First-principles data

Compound, Case, Theory, Remark, Initial-state O 1s core-level shift (CLS) from the mean O binding energy in the defect-free film [eV], "O 1s binding energy shift in the initial-state approximation, relative to the same atom without the defect [eV]"
amorphous InGaZnO4 (a-InGaZnO4), "O atom (neighbours Ga at 2.00 Å (which has 6 O), In at 2.17 Å (4 O), In at 2.21 Å (5 O), Ga at 2.23 Å (4 O); 2.57 Å from the defect) at an O vacancy holding one H (charge +1; as H on metal; the missing O was bonded to 2 In and 1 Ga; nearest metals Ga at 1.9 Å, In at 2.1 Å, In at 2.7 Å, In at 3.5 Å and In at 3.6 Å)", r²SCAN, "not checked against measurements; a learned potential made the glass; without the cell's charged background, about 0.2 eV higher per unit of positive charge; with the core hole its sign may differ", -0.29, 0.36